We ran r2SCAN+rVV10 on the reaction O-H* + HfCp(NMe2)3 → O-Hf(C5H5)(NMe2)2* + HNMe2 (HfCp(NMe2)3 = (cyclopentadienyl)tris(dimethylamido)hafnium) at a full inhibitor layer of pivalic acid (bound by tBuCOOH + OH* → C5H9O2* + H2O; 2.8 per nm²) on amorphous SiO₂ with 4.1 OH/nm² (supercell area of 1.45 nm²) (remark: a spectator ligand has slipped on or left its metal; one patch of a glass that a learned potential made; the slab has a lower form) and found that its Bader charge of the reacting O atom at the transition state is -1.59 e, its Bader charge of the reacting H atom at the transition state is 0.46 e, its Bader charge of the reacting Hf atom at the transition state is 2.45 e and its Bader charge of the reacting N atom at the transition state is -1.17 e. We ran TASK on a dangling bond on twofold Si-coordinated N with H added near the Si₂N₂O/Si(001) interface (0.4 Å deep in a-Si₂N₂O, measured from interface 1) (remark: one site in one model; shallow levels aren't counted; a lower structure may be missing) and found that its stable charge across the gap of Si is 0.00 e. When the reaction Ru(tmm)(CO)3 → C7H5O3Ru* + H* (by C-H scission; Ru(tmm)(CO)3 = tricarbonyl(trimethylenemethane)ruthenium) at a full inhibitor layer of butylamine (bound by BuNH2 → C4H10N* + ½ H2; 2.5 per nm²) on bare Ru(0001) (1.57 nm² cell, gas at 10 Pa) is calculated with transition-state theory on r2SCAN+rVV10 (remark: not checked against measurements; the inhibitors move aside, over an unknown barrier; with estimated vibrations), the Arrhenius activation energy of the reaction from the adsorbed state (250 °C) is 0.19 eV, the log10 of the prefactor of the reaction from the adsorbed state in s⁻¹ (250 °C) is 12.5, the log10 of the rate constant of the reaction from the adsorbed state in s⁻¹ (250 °C) is 10.6, the log10 of the reverse rate constant in s⁻¹ (250 °C) is 8.7 and the log10 of the reaction probability per collision (250 °C) is -1.9. We ran HSE06-D3//r2SCAN+rVV10 on SiMe3(NHSiMe3) adsorbed on Si(111), with one CH3 on each top Si atom (coverage 0.87 per nm², intact) (remark: not checked against measurements) and found that its adsorption energy (negative if bound) is -0.48 eV. When the dissociation of adsorbed CH₃CHO into adsorbed CH₃CO and H on the Co/Si-terminated CoSi₂(110) surface is calculated with r2SCAN+rVV10//rev-vdW-DF2 (remark: the same calculation in rev-vdW-DF2 missed its lab check), the activation barrier from the adsorbed reactant is 0.73 eV and the energy of the transition state relative to the gas-phase reactant is -1.22 eV. When (Zn, Ta)-codoped w-AlN with Zn on 8.33% and Ta on 4.17% of cation sites (single-domain, fully relaxed Al₄₂Zn₄Ta₂N₄₈ supercell, one special quasi-random structure) is calculated with DFT-PBEsol (remark: not checked against measurements), the piezoelectric constant e33 is 1.66 C/m², the piezoelectric constant e31 is -0.61 C/m², the piezoelectric constant e15 is -0.33 C/m² and the piezoelectric constant e31,f of a clamped film is -1.19 C/m². We ran CCSD(T)//PBE0-D3(BJ) on the gas-phase reaction AlH2(OH) → AlH2 + OH (remark: not checked against measurements) and found that its bond dissociation enthalpy at 298 K is 543.6 kJ/mol. When Co(N) in tantalum nitride (space group P6̄m2, hexagonal) is calculated with PBEsol on r2SCAN geometries (remark: not checked against measurements), the solution energy (against bulk Co and N2) is 8.03 eV. When O on F's site next to interstitial H in CaF2 (space group Fm-3m) (charge 0, atom: Ca with 7 F at 2.32 to 2.43 Å, 1 H at 2.33 Å and 1 O at 2.40 Å, 2.3 Å from the defect) is calculated with r2SCAN ΔSCF (remark: such values missed their lab check, which had only other elements), the core-level Ca 2p binding-energy shift (relative to the perfect crystal) is -0.22 eV, the initial-state part of the Ca 2p shift (relative to the perfect crystal) is -0.08 eV and the final-state (screening) part of the Ca 2p shift (relative to the perfect crystal) is -0.14 eV. When the gas-phase dissociation MoCl5(SMe2) → MoCl5 + Me2S is calculated with B2GP-PLYP-D3(BJ)//ωB97X-D3(BJ) (remark: not checked against measurements), the bond dissociation energy at 0 K is 1.00 eV. We ran DFT-PBEsol on monoclinic (P21/c) HfO2 with Ca on 3.12% of the cation sites and compensating vacancies on 1.56% of the O sites (clamped to the polar phase's (001) plane at 0% biaxial strain, in its own lowest orientation, one quasi-random Hf31CaO63 cell) (remark: not checked against measurements) and found that its shortest edge of the pseudocubic cell is 5.021 Å, its middle edge of the pseudocubic cell is 5.232 Å and its longest edge of the pseudocubic cell is 5.274 Å. We ran optB88-vdW//rev-vdW-DF2 on the reaction Si2H6* → SiH3SiH2* + H* on Si-terminated C54-TiSi2(111) precovered with 4.4 CH3CH(CH3)O per nm² (1.36 nm² cell) (remark: the same calculation in rev-vdW-DF2 missed its lab check on clean surfaces' barriers; the surface itself rearranges; the layer rearranges into a lower form than its reference; an adsorbed state may be short-lived; the layer has a lower arrangement that the search missed; counts from the reactant's rearranged layer; the top may be too high, as its layer is in a higher form than the reactant's; the search may have missed a lower arrangement of the layer; the barrier may be far too high, as the top wasn't joined to the reactant; no saddle, as the path falls straight to the products; further bonds break past the saddle) and found that its energy of the proposed path's top above the adsorbed reactant is 1.31 eV. We ran DFT-HSE06 on interstitial Cu in tetragonal BaTiO3 (space group P4mm) (remark: the perfect host is probably unstable at 0 K; a lower state may be missing; this method missed its lab check on levels) and found that its zero phonon line (electron capture at charge +3) is 2.40 eV, its relaxation energy (electron capture at charge +3) is 1.08 eV, its mean phonon energy (electron capture at charge +3) is 78 meV, its lower bound on the Huang Rhys factor (electron capture at charge +3) is 13.7, its classical barrier to nonradiative capture (electron capture at charge +3) is 0.41 eV and its emission peak if radiative (electron capture at charge +3) is 1.33 eV. We ran HSE06 on r2SCAN geometries on a Zn atom (neighbours O at 1.93, 1.99, 2.05 and 2.08 Å; H at 1.74 Å; nearest metal Zn at 3.09 Å; 1.74 Å from the defect) at an O vacancy holding two H (charge +1; as two H on metals; the missing O was bonded to 2 In, 1 Ga and 1 Zn; nearest metals In at 2.1 Å, Zn at 2.2 Å, Ga at 2.3 Å, In at 2.7 Å and Zn at 3.1 Å) in InGaZnO₄ in the amorphous state (remark: a learned potential made the glass; the structure isn't a minimum in HSE06; this form is never the stable one in HSE06) and found that its net s spin on the atom (in its PAW sphere) is -0.010 electrons, its net p spin on the atom (in its PAW sphere) is 0.005 electrons and its net d spin on the atom (in its PAW sphere) is 0.069 electrons. When B(Sc) in C-type scandia (at the 24d position, 6 × O at ⟨d⟩ = 2.12 Å) is calculated with r2SCAN with HSE06 band edges + a polaron self-interaction correction (remark: the host's gap may be too narrow; the carriers probably lie mostly on the host's atoms), the transition level above valence band (+1/0) is 1.25 eV and the transition level below conduction band (+1/0) is 4.44 eV. We ran DD-RSH-CAM on substitutional Mn on the C site in 4H-silicon carbide (space group #186) (Wyckoff 2a site, 4-fold coordinated by Si, mean neighbour distance 1.89 Å) (remark: less sure for a partly filled d or f shell; a charge may not be stable; this method missed its lab check) and found that its transition level above valence band (0/-1) is 3.33 eV and its transition level below conduction band (0/-1) is 0.01 eV. We ran CCSD(T)//ωB97X-D3(BJ) on the gas-phase ion-pair formation e⁻ + P(SH)3 → P(SH)2⁺ + SH⁻ + e⁻ (remark: not checked against measurements) and found that its thermochemical threshold energy at 0 K is 7.69 eV. When the aqueous cleavage of the Si-Si bond of SiH2(OH)-Si(GeH3)3 (a cluster model of SiGe) by water (3 further explicit waters, in pure water, direct path with no adduct) is calculated with ωB97M-V/SMD//B3LYP-D4 (remark: this method missed its lab check), the gas-phase electronic part of the Gibbs energy barrier at 25 °C is 57.6 kJ/mol, the continuum solvation part of the Gibbs energy barrier at 25 °C is -25.5 kJ/mol, the zero-point part of the Gibbs energy barrier at 25 °C is 5.1 kJ/mol, the thermal enthalpy part of the Gibbs energy barrier at 25 °C is -4.7 kJ/mol and the entropic (-TΔS) part of the Gibbs energy barrier at 25 °C is 56.7 kJ/mol. We ran ωB97M(2)//PBE0-D3(BJ) on the gas-phase reaction Mo(NtBu)2(NMe2)2 + H2 → Mo(NtBu)2H(NMe2) + HNMe2 (remark: not checked against measurements) and found that its reaction enthalpy at 298 K is 47.5 kJ/mol. We ran PBEsol ΔSCF on r2SCAN geometries on As(C)–N(C) in diamond (carbon) (charge 0, atom: C with 3 C at 1.47 to 1.58 Å and 1 As at 2.26 Å, 2.2 Å from the defect) (remark: such values missed their lab check) and found that its core-level C 1s binding-energy shift (relative to the perfect crystal) is -2.36 eV. We ran ωB97X-D3(BJ) on gaseous SnH3(NiPr2) (name: (diisopropylamido)trihydridotin) and found that its shortest Sn-H distance (center to ligand) is 1.702 Å, its longest Sn-H distance (center to ligand) is 1.713 Å, its Sn-N distance is 2.022 Å, its smallest H-Sn-H angle is 109 degrees, its largest H-Sn-H angle is 110 degrees and its smallest H-Sn-N angle is 108 degrees. When a silicon monovacancy near the interface of SiO₂ with the (110) face of silicon (in Si, d = 2.9 Å from interface 1, site CN = 4 (Si), EF − EV(Si) = 0, referenced to Si) is calculated with DFT-r2SCAN (remark: one site in one model; not checked against measurements), the formation energy (charge 0) is 3.63 eV and the formation energy (charge -1) is 4.11 eV. When an extra Cd atom in hydrogenated amorphous silicon nitride (SiN:H) with 20% H (charge 0, mean over cells) is calculated with r2SCAN+rVV10 on r2SCAN geometries (remark: not checked against measurements; the glass is a bond-switching model; a lower path may be missing), the barrier to migrate 10 Å from its lowest site is 2.65 eV. When the (415̄3) twin grain boundary in WC-structure MoP is calculated with DFT-r2SCAN (remark: not checked against measurements), the work of separation to the crystal's plain, relaxed faces is 2.68 J/m² and the work of cleaving the perfect crystal on the boundary's planes is 4.61 J/m². When the short-circuited Pd/BaTiO₃/Pd heterostructure (tetragonal P4mm film, all layers (001)-oriented) (17 cation planes thick, ending in BaO, fcc Pd strained to fit the film, abrupt single-domain model, planes counted from the interface that the polarization points away from) is calculated with r2SCAN+rVV10 (remark: not checked against measurements), the mean cation Bader charge in cation plane 7 is 1.56 e, the mean cation Bader charge in cation plane 8 is 2.29 e, the mean cation Bader charge in cation plane 9 is 1.56 e, the mean cation Bader charge in cation plane 10 is 2.29 e, the mean cation Bader charge in cation plane 11 is 1.56 e and the mean cation Bader charge in cation plane 12 is 2.29 e. When the reaction PFCl₂(g) → PCl₂(g) + F(g) is calculated with CCSD(T)//ωB97X-D3(BJ) (remark: not checked against measurements), the bond dissociation energy at 0 K is 5.00 eV. When the gas-phase dissociation CHF2CN → CHF2 + CN (parent molecule: difluoroacetonitrile) is calculated with B2GP-PLYP-D3(BJ)//ωB97X-D3(BJ) (remark: not checked against measurements), the bond dissociation energy at 0 K is 4.90 eV. When the band of the O-H stretch of OH bonded to two Al (the lower in wavenumber of 2 such; 2 modes per cell) at the reacting site before the step O-H* + Hf(OMe)4 → O-Hf(OMe)3* + MeOH on α-Al₂O₃(0001) (hydroxylated, bridging OH: 15.3 nm⁻²) (simulation cell of 1.4 nm²) is calculated with r2SCAN+rVV10 (remark: such values missed their lab check in r2SCAN+rVV10), the harmonic wavenumber (intensity-weighted mean) is 3806 cm-1, the anharmonic wavenumber (Morse estimate) is 3619 cm-1 and the harmonic wavenumber with D in place of H is 2769 cm-1. We ran scalar-relativistic ωB97M-V on an isolated neutral Na–Pd atom pair (most stable electronic state found, E = 0 for the dissociated atoms) (remark: not checked against measurements) and found that its interaction energy (1.1 Å apart) is 54.40 eV, its interaction energy (1.2 Å apart) is 34.53 eV, its interaction energy (1.3 Å apart) is 21.84 eV, its interaction energy (1.4 Å apart) is 13.87 eV, its interaction energy (1.5 Å apart) is 8.839 eV and its interaction energy (1.6 Å apart) is 5.604 eV. When an ordered monolayer of the thiol C11H24OS (R-SH → RS* + ½ H2, R = 11-hydroxyundecyl) on bare Cu(111) (3.64 molecules per nm², 1 per cell) is calculated with rev-vdW-DF2 (remark: without the metal adatoms that real thiolates bind), the number of gauche bonds in the tails is 0 per cell, the mean number of bonds to the surface is 2 per molecule and the mean bond length from the molecule's S to the surface's Cu is 2.28 Å. When the gas-phase dissociative electron attachment e⁻ + GaH(OtBu) → GaH⁻ + OtBu is calculated with r2SCAN-D4//ωB97X-D3(BJ) (remark: not checked against measurements), the thermochemical threshold energy at 0 K is 2.22 eV. We ran r2SCAN+rVV10 on the reaction MoCl5 → MoCl4* + Cl* at a full inhibitor layer of acetic acid (bound by AcOH → C2H3O2* + ½ H2; 7.4 per nm²), less one molecule per cell, on bare tungsten(110) (supercell area of 1.48 nm²) (remark: the inhibitors move aside, over an unknown barrier) and found that its Bader charge of the reacting W atom at the transition state is 0.19 e, its Bader charge of the reacting Mo atom at the transition state is 1.75 e and its Bader charge of the reacting Cl atom at the transition state is -0.63 e.